## HgCd2O3 (space group R-3m), interstitial Hg
r²SCAN with HSE06 band edges results
remark: further charges may be stable
E(2+/+) - E<sub>VBM</sub>: 1.24 eV
E<sub>CBM</sub> - E(2+/+): 0.07 eV
E(+/0) - E<sub>VBM</sub>: 1.30 eV
E<sub>CBM</sub> - E(+/0): 0.02 eV

## 3R-moly disulfide (space group R3m), sulfur-on-molybdenum antisite defect (S<sub>Mo</sub>)
r²SCAN+rVV10 with HSE06 band edges results
E(-/2-) - E<sub>VBM</sub>: 1.37 eV
E<sub>CBM</sub> - E(-/2-): 0.05 eV